Computed values

According to DD-r²SCAN, P(Hf) in monoclinic HfO₂ (spin state with total moment 0 μB for defect charge +1 and 1 μB for defect charge 0, metastable form of the defect at charge +1) (remark: one charge is never the lowest (negative U)) has a transition level ε(0/+) measured from the VBM of 3.57 eV and a transition level ε(0/+) measured down from the CBM of 3.01 eV.